r²SCAN+rVV10 gives layered hexagonal (held flat) GaN with La on 4.17% of the cation sites (stress-free, one quasi-random Ga46La2N48 cell) (remark: not checked against measurements) an energy difference from the wurtzite phase, E − E$_{wurtzite}$ of 469.0 meV per formula unit.
LAK ΔSCF on r²SCAN geometries gives amorphous In-Ga-Zn oxide (In:Ga:Zn = 2:2:1) (defect-free) (remark: such values missed their lab check; a learned potential made the glass) a change in the mean binding-energy difference O 1s less Ga 2p (relative to crystalline β-Ga2O3, mean over 8 quenched samples) of -0.28 eV, a change in the mean binding-energy difference O 1s less Ga 2p (relative to crystalline β-Ga2O3, lowest of 8 quenched samples) of -0.40 eV, a change in the mean binding-energy difference O 1s less Ga 2p (relative to crystalline β-Ga2O3, highest of 8 quenched samples) of -0.21 eV, a sample-to-sample variation (1σ) of the shift in the average O 1s minus Ga 2p binding-energy separation for 8 quenched samples of 0.05 eV, a change in the mean binding-energy difference O 1s less In 3d (relative to crystalline In2O3, mean over 8 quenched samples) of 0.08 eV and a change in the mean binding-energy difference O 1s less In 3d (relative to crystalline In2O3, lowest of 8 quenched samples) of -0.01 eV.
r²SCAN+rVV10 gives a C atom (bonded to H, C and N; 0.5 Å below the adsorbate-free surface's top heavy atom) of intact adsorbed imidazole on non-crystalline HfO$_{2}$ carrying 6.7 OH per nm² of surface (surface coverage 0.84 nm⁻²) (remark: one small patch, and a learned potential made the glass) a C–H bond length of 1.08 Å, a length of the C–C bond of 1.37 Å and a C–N bond length of 1.38 Å.
DFT-HSE06 predicts that the vacancy-F pair (V$_{\mathrm{Sn}}$–F$_{\mathrm{O}}$) in cassiterite (tin dioxide) (lowest-energy configuration for each charge state) (remark: not checked against measurements) has a formation enthalpy change ΔH$_{f}$ of the defect (q = -3, E$_{F}$ = E$_{VBM}$) at -1.5% hydrostatic volumetric strain of 162 meV, a formation enthalpy change ΔH$_{f}$ of the defect (q = -3, E$_{F}$ = E$_{VBM}$) at +1.5% hydrostatic volumetric strain of -188 meV, a formation energy at -2% (001) biaxial strain relative to the unstrained crystal, charge state -3, Fermi level at the valence band maximum of 335 meV, a formation energy at +2% (001) biaxial strain relative to the unstrained crystal, charge state -3, Fermi level at the valence band maximum of -441 meV, an E$_{form}$(ε = -1%) − E$_{form}$(ε = 0), uniaxial σ ∥ [100], q = -3, E$_{F}$ = E$_{V}$, lowest-energy orientation of 46 meV and an E$_{form}$(ε = +1%) − E$_{form}$(ε = 0), uniaxial σ ∥ [100], q = -3, E$_{F}$ = E$_{V}$, lowest-energy orientation of -40 meV.
r²SCAN+rVV10 gives the reaction SiCl4(g) → SiCl3* + Cl* (dissociative adsorption) at the two atoms of one dimer (bare Si and bare Si) on Si(001)-(2×1):H surface, apart from the reacting sites (2.36 nm² slab cell) (remark: this method missed its lab check on barriers) an E$_{a}$ from the adsorbed state of 0.34 eV, an E$_{TS}$ relative to separated reactants of -0.03 eV, a reverse barrier of 2.57 eV and an overall activation energy, largest rise from any state to a later one of 0.34 eV.
DFT-r2SCAN gives an O atom (bonded to 2 In and 1 Zn; to 2 In, 1 Ga and 1 Zn without the defect; 3.66 Å from the defect) at interstitial H (charge -1; as a hydroxyl; nearest metals Ga at 2.4 Å, In at 2.6 Å, Ga at 2.7 Å, Zn at 2.8 Å and In at 3.3 Å) in amorphous InGaZnO$_{4}$ (remark: not checked against measurements; a learned potential made the glass; it may ionize in a larger cell; metals trap two of the electrons, and in HSE06 such forms are almost never as stable as charge +1; without the cell's charged background, about 0.2 eV higher per unit of positive charge; with the core hole its sign may differ) an initial-state oxygen 1s core-electron binding energy minus its mean value in the film without defects of -0.29 eV and an initial-state oxygen 1s core-electron binding energy minus that of the same atom without the defect of -0.28 eV.
CCSD(T)//ωB97X-D3(BJ) gives the gas-phase bond fission of SiF$_{2}$(NH$_{3}$) yielding SiF(NH$_{3}$) + F (remark: not checked against measurements) a 0 K bond dissociation energy of 6.51 eV.
harmonic transition-state theory on r²SCAN+rVV10//rev-vdW-DF2 predicts that scission of surface-bound CF$_{3}$C(O)$_{2}$CHC(O)CF(O)O into surface-bound CF$_{3}$C(O)$_{2}$CHCO and OCFO on Cu(111) (remark: the same calculation in rev-vdW-DF2 missed its lab check on barriers) has a log10 of the forward rate constant in s⁻¹ at 200 °C of 5.9, a log10 of the forward rate constant in s⁻¹ at 300 °C of 7.3, a log10 of the forward rate constant in s⁻¹ at 400 °C of 8.2 and a log10 of the reverse rate constant in s⁻¹ at 300 °C, per site at unit coverages of -2.1.
ωB97M-V//ωB97X-D3(BJ) gives gaseous MoO2Cl2(py) (name: dichlorodioxo(pyridine)molybdenum) a cation relaxation energy (E$_{rearranged}$ − E$_{neutral}$ geometry) of -1.27 eV and an anion energy change on optimisation from the neutral molecule's geometry of -0.52 eV.
LAK on r²SCAN geometries predicts that a Ga atom (neighbours O at 1.81, 1.82 and 1.84 Å; H at 1.69 Å; nearest metal Ga at 2.99 Å; 1.69 Å from the defect) at an O vacancy holding one H (charge +1; as H on metal; the missing O was bonded to 3 Ga; nearest metals Ga at 1.7 Å, Ga at 1.9 Å, Ga at 2.0 Å, Zn at 3.5 Å and Zn at 3.5 Å) in amorphous In-Ga-Zn oxide (In:Ga:Zn = 1:3:2) (remark: such values missed their lab check; a learned potential made the glass) has a ⁷¹Ga NMR quadrupolar coupling parameter C_Q of 22.6 MHz and an EFG asymmetry parameter η of 0.64.
CCSD(T)//ωB97X-D3(BJ) gives F⁻ production by DEA to gas-phase SiF(NCO) with Si(NCO) as the neutral fragment (remark: not checked against measurements) a thermochemical threshold at 0 K of 3.01 eV.
ωB97X-D3(BJ) predicts that gaseous WOI (name: iodooxotungsten) has an ω$_{harm}$ (mode 1 of 3, numbered by increasing wavenumber) of 110 cm-1, an ω$_{harm}$ (mode 2 of 3, numbered by increasing wavenumber) of 221 cm-1 and an ω$_{harm}$ (mode 3 of 3, numbered by increasing wavenumber) of 1053 cm-1.
r²SCAN+rVV10//rev-vdW-DF2 predicts that *CH$_{2}$C(O)CHC(CH$_{2}$)O → *CH$_{2}$C(O)CHC(CH)O + *H on Rh(111) predosed with iodine to 3.0 atoms nm⁻² (simulation cell of 1.01 nm² in the surface plane) (remark: not checked against measurements; the slab's lower magnetic state isn't used) has a Δ$_{r}$E for separately adsorbed species of 0.50 eV.
LAK predicts that H_i defect in an MIM stack, Pt(111)/a-HfO$_{2}$/Pt(111) (interface #1, 1.9 Å from the electrode's outermost atomic layer, 9.9×10¹³/cm²) (remark: one site in one model; run without spin; only its sign was checked against measurements) has an electron barrier shift (positive for an increase in effective work function) of -0.17 eV.
DFT-r2SCAN predicts that Ni replacing Si in 4H-silicon carbide (h configuration on the Si sublattice, M(q = 0) = 2 μ_B, M(q = -1) = 3 μ_B) (remark: such values missed their lab check) has a ΔE$_{rel}$ at q = 0, initial geometry q = -1 of 0.24 eV, a Huang–Rhys factor on the q = 0 potential energy surface, starting from the q = -1 structure of 3.4, an energy of the effective phonon mode at charge 0, 1D configuration coordinate for the 0/-1 transition of 55 meV, a ΔE$_{rel}$ at q = -1, initial geometry q = 0 of 0.27 eV, a Huang–Rhys factor on the q = -1 potential energy surface, starting from the q = 0 structure of 3.7 and an energy of the effective phonon mode at charge -1, 1D configuration coordinate for the 0/-1 transition of 60 meV.
LAK on r²SCAN geometries predicts that a Zn atom (bonded to 4 O at 1.89 to 2.13 Å) (the lower in coupling of 2 such) in a-GaZnO (Ga:Zn = 1:5) (quenched structure 1, no defects) (remark: such values missed their lab check; a learned potential made the glass) has a ⁶⁷Zn quadrupole coupling constant (C_Q) of 28.3 MHz.
optB88-vdW//rev-vdW-DF2 predicts that the elementary step CH$_{3}$C(O)CHC(CH$_{2}$)O* + * → CH$_{3}$C(O)CHCCH$_{2}$* + O* on Mo(321) (remark: the same calculation in rev-vdW-DF2 missed its lab check) has an activation energy from the adsorbed reactant of 0.59 eV.
PBE0-D3(BJ)//ωB97X-D3(BJ) gives gaseous SnH2(PMe3) (name: dihydrido(trimethylphosphine)tin) (remark: not checked against measurements) a first vertical ionization energy of 7.29 eV, an IE_ad of 6.70 eV, an electron affinity (adiabatic, anion in loosely held pieces) of 0.24 eV and a vertical detachment energy of the anion (weakly bound fragments) of 1.47 eV.
RPBE//rev-vdW-DF2 predicts that scission of surface-bound Al(CH$_{3}$)$_{2}$F into surface-bound Al(CH$_{3}$)F and CH$_{3}$ on Ru(0001) (remark: no saddle, as the path falls straight to the products; a reactant or product has no intact minimum) has a top of the proposed energy profile, with the gas-phase reactant as the zero of energy of -0.74 eV.
RPBE on r²SCAN+rVV10 geometries gives the Pt(001)/P4mm-BaTiO$_{3}$(001)/Pt(001) junction in short circuit (t$_{FE}$ = 17 cation layers, TiO$_{2}$-terminated, film strain ε$_{xx}$ = ε$_{yy}$ = -3%, FCC Pt strained to the FE lattice, sharp interfaces, single domain) (remark: the same calculation in r2SCAN+rVV10 missed its lab check; a band edge is near the Fermi level in r2SCAN+rVV10, so carriers may spill into the film; includes any change in the interface's bonding) an n-type Schottky barrier for P away from the electrode relative to P toward it of 0.61 eV.
binary-encounter-Bethe (BEB) theory on Hartree-Fock orbitals with an ωB97M-V threshold gives gaseous ZrCl3(StBu) (name: (tert-butanethiolato)trichlorozirconium) (remark: not checked against measurements; Hartree-Fock's electronic state may differ from DFT's) a total electron-impact ionization cross section at 70 eV of 25.9 Å², a total electron-impact ionization cross section at 100 eV of 25.1 Å², a total electron-impact ionization cross section at 200 eV of 19.7 Å², a total electron-impact ionization cross section at 500 eV of 11.4 Å² and a total electron-impact ionization cross section at 1000 eV of 6.87 Å².
r²SCAN-D4//ωB97X-D3(BJ) gives the gas-phase dissociative ionization e⁻ + Fe(OH)(Me-amd) → Fe(OH) + Me-amd⁺ (rearranged) + 2 e⁻ (Me-amd: N,N'-dimethylacetamidinato) (remark: not checked against measurements; a ground state's spin is unsure) a thermochemical threshold at 0 K of 12.20 eV.
DFT-HSE06 predicts that Al replacing In in bixbyite indium oxide (In site type: 6 × O at mean 2.19 Å, spin polarization 1 μB at q = +1 and 0 μB at q = 0, metastable minimum used for q = 0) (remark: such barriers missed their lab check, and real ones can be far lower) has a classical electron trapping barrier from configuration-coordinate potential energy curves, defect charge +1 before capture of 0.03 eV.
r²SCAN+rVV10 predicts that the band of the Hf-Cl stretch of Cl bonded to Hf (one mode per cell) at the reacting site before the step O-H* + (O)2HfCl2* → (O)3HfCl* + HCl (earlier: HfCl4 binds at O-H and loses Cl as HCl, then the grafted group loses Cl as HCl to another O-H) on amorphous SiO$_{2}$ surface carrying 4.1 × 10¹⁴ OH/cm² (lateral cell size 1.5 nm²) (remark: not checked against measurements; one small patch, and a learned potential made the glass; less sure, as it couples to atoms that were held) has an out-of-plane IR intensity per cell of 46 km/mol.
ωB97M-V/SMD//B3LYP-D4 predicts that the aqueous cleavage of the Si-Ge bond of SiH2(OH)-Ge(GeH3)3 (a cluster model of SiGe) by OH⁻ (3 further explicit waters, etchant at 1 mol/L, associative path) (remark: this method missed its lab check; the change with temperature is unreliable; ωB97M-V's barriers for Ge and SiGe are far above those from measured etch rates) has an effective activation Gibbs energy at 80 °C (maximum rise above the lowest preceding minimum, reactants included) of 54.5 kJ/mol and a log10(k$_{Eyring}$/s⁻¹) per bond at 80 °C with 1 mol/L etchant of 4.8.
DFT-r2SCAN predicts that O_i in a-In-Ga-O (In:Ga = 2:1) (at a site where it rests at charge 0 as a peroxide ion, with O bonded to Ga at 2.14 Å, In at 2.24 Å, In at 2.44 Å, and O bonded to Ga at 2.05 Å, In at 2.23 Å, In at 2.40 Å, In at 2.63 Å) (remark: a learned potential made the glass; not checked against measurements, and a related check on crystals missed; the RPA puts such levels lower in energy; one site in one model) has a (0/2-) transition level below the conduction band of 1.02 eV.
DD-RSH-CAM predicts that Si replacing Al in cubic aluminum antimonide (remark: this method missed its lab check) has a most positive stable charge of 1 e and a minimum stable charge state of -1 e.
ωB97M-V//ωB97X-D3(BJ) gives gaseous BHI2 (name: diiodoborane) an I 5p character of the orbital vacated on vertical ionization of 99 % and a root-mean-square radius of the orbital emptied on vertical ionisation of 2.2 Å.
LAK with a full core hole on r²SCAN geometries predicts that an O atom (neighbours Ga at 1.82 Å (which has 5 O), In at 2.11 Å (6 O), In at 2.16 Å (5 O)) in In-Ga-Zn oxide (amorphous, 1:2:1 metal atomic ratio) (defect-free, melt-quenched sample 1, broadened by 1 eV, energy scale aligned to the experimental peak of ZnO) (remark: such values missed their lab check; a learned potential made the glass) has an O K-edge onset energy (σ = 0.25 Mb) of 531.81 eV, a centroid energy of the O K-edge absorption spectrum between 528 and 548 eV of 538.80 eV, a X-ray absorption peak energy E$_{p}$ (O K edge, 1st of 4 peaks) of 533.2 eV, an energy of the 2nd of 4 maxima in the oxygen K-edge X-ray absorption spectrum of 535.7 eV, an energy of the 3rd of 4 absorption maxima at the oxygen K edge of 538.3 eV and an O K-edge XAS peak position (4th of 4 peaks) of 545.7 eV.
DD-PBE0 on r²SCAN+rVV10 geometries predicts that the rutile polymorph of TiO$_{2}$ ((001)-oriented film, in-plane lattice constants fixed to those of IrO$_{2}$, space group P42/mnm) (remark: not checked against measurements) has a theoretical bandgap energy of 3.03 eV.
DFT-r2SCAN predicts that an O atom (bonded to 3 In and 1 Zn at 1.95 to 2.29 Å) in amorphous In-Ga-Zn oxide (In:Ga:Zn = 5:1:3) (defect-free, quenched sample 1) (remark: such values missed their lab check; a learned potential made the glass) has a ¹⁷O quadrupolar coupling constant C_Q of -2.19 MHz and an EFG asymmetry parameter η of 0.78.
harmonic transition-state theory on r²SCAN+rVV10//rev-vdW-DF2 predicts that the reaction CH3NH* → CH3N* + H* on Hf/N-terminated HfN(100) (remark: the same calculation in rev-vdW-DF2 missed its lab check on barriers; the program warned about an electronic state) has a log10 of the forward rate constant in s⁻¹ at 200 °C of -1.6, a log10 of the forward rate constant in s⁻¹ at 300 °C of 1.2, a log10 of the forward rate constant in s⁻¹ at 400 °C of 3.1 and a log10 of the reverse rate constant in s⁻¹ at 300 °C, per site at unit coverages of 0.5.